Calculated properties

Within SOGGA, AgCuCdGeSe3S [P1] is found to have a volume of 22.9 Å³ per atom.